Relaxed structures from a DFT study of N on C's site next to Si on C's site in SiC (P63mc); 4H polytype, on the C site with 4 Si at 1.89 Å and the C site with 4 Si at 1.88 to 1.90 Å

They can include metastable forms, forms that only their symmetry keeps from distorting, and reference structures, such as a clean host or a free molecule. Many lattices were held, and may come from another functional. Learned potentials proposed many of the starting structures, and made any amorphous part.

A supercell with the defect (78 C, 1 N and 81 Si atoms, charge -1), relaxed in r2SCAN:
160
Lattice="-6.1558 10.6622 0 7.6948 -2.6655 -10.0772 -12.3116 -5.3311 0" pbc="T T T"
Si -6.159 -5.312 -10.067
Si -3.068 -5.304 -10.066
Si -7.682 -2.672 -10.074
Si -6.115 0.003 -10.073
Si -9.06 -0.072 -9.984
Si -0.175 5.251 -9.993
Si -4.616 -7.452 -9.917
C -6.196 -5.309 -8.179
C -3.032 -5.309 -8.179
C -7.688 -2.662 -8.182
C -4.616 -2.669 -8.189
C -1.534 -2.655 -8.194
C 1.551 -2.668 -8.195
C 4.666 -2.67 -8.195
C -6.149 -0.001 -8.179
C -3.081 -0.002 -8.192
C 0.002 0.007 -8.198
C 3.078 -0.002 -8.196
C -7.741 2.662 -8.183
C -4.633 2.665 -8.186
C -1.557 2.659 -8.192
C 1.542 2.669 -8.194
C -6.156 5.327 -8.191
C -3.086 5.324 -8.188
C -9.196 -0.029 -8.108
C -0.038 5.295 -8.116
N -10.77 2.525 -7.889
Si -4.618 -6.246 -7.744
Si -3.073 -3.557 -7.559
Si 0.001 -3.557 -7.568
Si -4.615 -0.895 -7.555
Si -1.539 -0.884 -7.57
Si 1.542 -0.886 -7.575
Si 4.618 -0.884 -7.559
Si -6.174 1.774 -7.552
Si -3.092 1.77 -7.557
Si -0.004 1.786 -7.574
Si 3.084 1.775 -7.561
Si -4.626 4.443 -7.555
Si -3.058 7.104 -7.569
Si -6.159 -3.559 -7.546
Si -7.669 -0.907 -7.513
Si -9.232 1.732 -7.482
Si -7.696 4.449 -7.549
Si -1.569 4.422 -7.522
Si 1.541 4.433 -7.541
Si 0 7.061 -7.49
C -7.698 -6.23 -5.668
C -9.234 -3.555 -5.665
C -6.157 -3.561 -5.656
C -3.093 -3.559 -5.676
C -10.771 -0.883 -5.652
C -4.62 -0.894 -5.665
C -1.542 -0.886 -5.683
C 1.538 -0.886 -5.686
C -6.157 1.774 -5.656
C -3.084 1.774 -5.664
C -0.003 1.8 -5.694
C -10.777 4.428 -5.723
C -7.695 4.437 -5.655
C -4.624 4.443 -5.659
C -6.16 7.107 -5.676
C -3.072 7.102 -5.682
C -7.68 -0.903 -5.63
C -12.33 1.762 -5.623
C -9.214 1.765 -5.615
C -1.559 4.437 -5.642
Si -6.141 -5.35 -5.062
Si -1.557 -2.673 -5.072
Si -0.001 0.026 -5.089
Si 3.081 -0.007 -5.051
Si -9.258 5.317 -5.066
Si -4.607 7.993 -5.075
Si -7.691 -2.679 -5.025
Si -4.622 -2.671 -5.04
Si -9.223 -0.009 -5.015
Si -6.15 -0.003 -5.026
Si -3.082 -0.006 -5.048
Si -10.773 2.674 -5.048
Si -7.686 2.667 -5.017
Si -4.618 2.665 -5.035
Si -1.544 2.667 -5.039
Si 1.539 2.673 -5.045
Si -6.162 5.334 -5.036
Si -3.086 5.334 -5.032
Si -0.009 5.322 -5.02
Si -1.545 7.993 -5.027
C -9.231 -5.337 -3.168
C -4.625 -2.668 -3.152
C -10.773 -2.648 -3.166
C -3.083 -0.005 -3.168
C 0 0.056 -3.233
C -10.77 2.667 -3.151
C -1.54 2.681 -3.164
C -12.313 5.325 -3.16
C -9.241 5.33 -3.163
C -7.72 7.99 -3.201
C -4.596 7.993 -3.202
C -7.699 -2.671 -3.142
C -12.312 0.002 -3.141
C -9.229 0.002 -3.137
C -6.152 0.002 -3.141
C -13.85 2.667 -3.144
C -7.686 2.673 -3.135
C -4.614 2.67 -3.147
C -6.156 5.342 -3.144
C -3.081 5.342 -3.148
Si -6.157 8.919 -2.709
Si -10.761 -4.423 -2.548
Si -7.697 -4.45 -2.52
Si -12.311 -1.774 -2.516
Si -9.234 -1.773 -2.508
Si -6.161 -1.779 -2.516
Si -3.086 -1.779 -2.526
Si -13.849 0.892 -2.513
Si -10.771 0.891 -2.516
Si -7.69 0.894 -2.512
Si -4.609 0.89 -2.515
Si -1.548 0.906 -2.548
Si -15.387 3.555 -2.521
Si -12.306 3.554 -2.52
Si -9.235 3.557 -2.521
Si -6.15 3.564 -2.511
Si -3.074 3.564 -2.514
Si -10.778 6.215 -2.527
Si -7.705 6.226 -2.528
Si -4.615 6.236 -2.518
C -10.672 -4.351 -0.696
C -1.634 0.974 -0.699
C -12.309 -1.76 -0.628
C -6.181 -1.773 -0.623
C -9.224 -1.741 -0.623
C -13.841 0.894 -0.619
C -10.769 0.892 -0.622
C -7.687 0.904 -0.622
C -4.622 0.895 -0.621
C -9.234 3.544 -0.625
C -15.315 3.558 -0.621
C -12.285 3.557 -0.623
C -6.148 3.569 -0.621
C -3.079 3.579 -0.626
C -13.845 6.22 -0.62
C -10.782 6.218 -0.628
C -7.727 6.185 -0.626
C -4.591 6.202 -0.621
C -9.31 8.885 -0.627
Si -6.156 9.097 -0.514
Si -7.712 -2.661 -0.003
Si -12.307 0 -0.001
Si -9.224 0.015 -0.003
Si -6.157 0.005 -0.004
Si -3.072 0.01 -0.018
Si -10.764 2.662 -0.002
Si -7.686 2.676 -0.006
Si -4.607 2.676 -0.005
Si -15.395 5.343 -0.01
Si -12.315 5.332 0
Si -9.256 5.31 -0.004
Si -6.153 5.347 -0.003
Si -10.816 7.995 -0.003
